Simulation summary

crystal  symmetry  case  theory  remark  result
Nb2N  P-31m  Pd on Nb's site, rich limits set by the pure elements or spontaneous vacancies, ignoring other compounds  RPBE on r2SCAN geometries  not checked against measurements  solution energy of Pd under Nb-rich conditions, relative to bulk Pd 2.20 eV; solution energy of Pd under N-rich conditions, relative to bulk Pd 0.98 eV
SiMe3(NMe2) adsorbed on a free monolayer of MoSe2  -  not dissociated, surface concentration 0.66E14 cm-2  r2SCAN+rVV10  -  shortest non-bonded adsorbate H to surface Se distance 2.99 angstrom; largest change in Si-N bond length on adsorption 0.011 angstrom
polar orthorhombic (Pca21) HfO<sub>2</sub> with Y on 3.12% of the cation sites and P on 3.12% of the cation sites  -  fully relaxed Hf<sub>30</sub>YPO<sub>64</sub> supercell, one special quasi-random structure  r2SCAN+rVV10  -  average Born effective charge of Y 3.99 e; average Born effective charge of Hf 5.19 e; average Born effective charge of P 4.12 e; average Born effective charge of O -2.56 e
amorphous In-Ga-Zn-O (In:Ga:Zn = 1:2:1)  -  O atom (bonded to 1 In and 2 Ga; 2.94 Å from the defect) at an O vacancy holding one H (charge -1; as H on metal; the missing O was bonded to 2 Ga and 1 Zn; nearest metals Ga at 1.4 Å, Ga at 2.1 Å, Zn at 2.6 Å, Ga at 2.9 Å and Ga at 3.1 Å)  HSE06 on r2SCAN geometries  such values missed their lab check; a learned potential made the glass; it may ionize in a larger cell; metals trap two of the electrons, and in HSE06 such forms are almost never as stable as charge +1  C_Q(¹⁷O) 5.90 MHz
AlN  P6<sub>3</sub>mc  substitutional S on the N site at a pure-edge threading dislocation (b = a), Burgers vector 1/3⟨11-20⟩, line along [0001], glide plane (1-100), core structure: 4 ring, one defect per 10.0 Å of line  r2SCAN  -  nearest-neighbor distance of S at the dislocation core, charge state +1 2.43 angstrom; net atomic charge of S at the dislocation core from Löwdin population analysis, charge state +1 -0.26 e; core-centre distance of the minimum-energy site, charge +1 0.5 angstrom; ΔV/V (Voronoi) of its most favorable site in the clean core (q = +1) 16.3 %
amorphous GaZnO_x (Ga/Zn = 1/1)  -  Ga atom (neighbours O at 1.81, 1.88, 1.92, 2.04 and 2.08 Å; nearest metal Ga at 2.88 Å; 4.88 Å from the defect) at an O vacancy (charge +1; the missing O was bonded to 2 Ga and 1 Zn; nearest metals Ga at 1.6 Å, Ga at 2.0 Å, Zn at 2.4 Å, Zn at 3.1 Å and Zn at 3.2 Å)  r2SCAN  a learned potential made the glass; this form is never the stable one in HSE06  N<sub>s</sub>↑ − N<sub>s</sub>↓ in the atom's PAW sphere 0.002 electrons; p-electron spin moment of the atom within its PAW sphere 0.003 electrons; d spin density integrated over the atom's PAW sphere 0.002 electrons
gaseous PMe(NiPr2)  -  name: (diisopropylamido)(methyl)phosphorus  ωB97M-V//ωB97X-D3(BJ)  not checked against measurements  electron affinity E(optimized neutral) − E(optimized anion) 0.62 eV
TaN  Fm-3m  mode I cleavage on (111), cleaved between atomic layers 1.27 Å apart, one surface Ta-terminated and the other N-terminated  r2SCAN  in r2SCAN the structure is unstable, or nearly so, even before it's strained  traction at a rigid opening displacement of 1.4 Å 19.4 GPa; traction at a rigid opening displacement of 1.9 Å 8.21 GPa; traction at a rigid opening displacement of 2.6 Å 3.26 GPa; traction at a rigid opening displacement of 3.6 Å 1.04 GPa
hexagonal GaN  -  Ta interstitial (Ta<sub>i</sub>), overall spin moment 1 μB when the defect charge is +4, 0 μB when it is +3, metastable arrangement when it is +4  DD-r2SCAN + one-dimensional multiphonon theory with HSE06 coupling  the same atoms are lower as another defect; an unsure charge correction; other routes probably dominate; the repulsion is overstated; such values missed their lab check badly, and real capture can be far faster  direct NMP hole capture cross section, 300 K, charge state +3 2.9e-23 cm²
Si<sub>0.5</sub>Ge<sub>0.5</sub>(100)-(2×1):H (one H bonded to each dimer atom)  -  band of the N-C stretch of CH2 bonded to C and N (mixed with the N-C stretch of CH3 bonded to N; the higher in wavenumber of 2 such; 3 modes per cell) at the reacting site after the step Si-H* + Hf(NEtMe)4 → Si-Hf(NEtMe)3* + HNEtMe, supercell cross-section 1.2 nm²  rev-vdW-DF2  one random arrangement of the alloy; the product may have lower forms  average interatomic distance in the bonds that stretch 1.458 angstrom
reaction Rh(CH2CHCH2)3(g) + AlH(CH3)2(g) → RhAl(s) + 11/3 CH3CHCH2(g)  -  -  optB88-vdW//rev-vdW-DF2  this method missed its lab check, putting depositions too far uphill  electronic reaction energy ΔE<sub>r</sub> -3.85 eV; ΔG at 200 °C with each gas at 1 bar -4.97 eV; ΔG at 300 °C with each gas at 1 bar -5.22 eV; ΔG at 400 °C with each gas at 1 bar -5.47 eV
perovskite SrZrO3 with 1 Sr for Zr and 1 O vacancy in 8 formula units  -  lowest arrangement found, stress-free, space group P1  r2SCAN+rVV10  not checked against measurements  average length of the bonds to strontium 2.602 angstrom; shortest Sr bond length 2.313 angstrom; ECN of Sr 6.7; maximum displacement d<sub>max</sub> of Sr from its ideal site 0.36 angstrom; average length of the bonds to zirconium 2.092 angstrom; shortest Zr bond length 1.889 angstrom
a shorted capacitor of wurtzite Al0.67Sc0.33N (0001) between Ti-ended TiN(111) electrodes  -  8 cation planes thick, ordered alloy with zigzag chains of the rarer cation, rock-salt TiN strained to fit the film, single domain, with 1/3 O added for each outermost cation at its top interface, at the bottom electrode  PBEsol with a finer k-mesh on r2SCAN+rVV10 geometries  the same calculation in r2SCAN+rVV10 missed its lab check; the electrode is strained by up to 5.6%; an interface reacted; sensitive to spin; carriers spilled into the film in r2SCAN+rVV10, so barriers and fields reflect a pinned band edge, not the interface; includes any change in the interface's bonding  switching-induced shift of the electron injection barrier (P away from minus toward the electrode) -1.08 eV
HfO<sub>2</sub>(-111) (monoclinic, fluorinated, F coverage 18.3 nm⁻²)  -  O atom (bonded to O) of intact adsorbed O3, 0.76 nm⁻² coverage  r2SCAN on r2SCAN+rVV10 geometries  the surface is metastable, as it has a lower form  ground-state Bader charge of O -0.04 e
unsupported orthorhombic GeO<sub>2</sub>(001) film (α-PbO<sub>2</sub> type, Pbcn, 8 cation layers)  -  pristine surface, indexed using lattice parameters 4.3, 5.3 and 4.8 Å  r2SCAN+rVV10  not checked against measurements  mean cation–O bond length for 3-coordinate O at the surface 1.90 angstrom; average Bader charge of 3-fold coordinated surface O -1.27 e
bare (0001)-oriented ruthenium surface  -  surface Ru atom (bonded to 9 Ru, and to N of the adsorbate; 0.1 Å above the adsorbate-free surface's top heavy atom) beside intact adsorbed HNEt2, 0.99 nm⁻² coverage  PBEsol ΔSCF on r2SCAN+rVV10 geometries  its lab check passed, but had no case like this  E<sub>B</sub>(Ru 3d5/2) (E<sub>F</sub> = 0, calibrated to one experimental line) 279.84 eV; ΔE<sub>B</sub>(Ru 3d5/2) relative to the substrate line -0.15 eV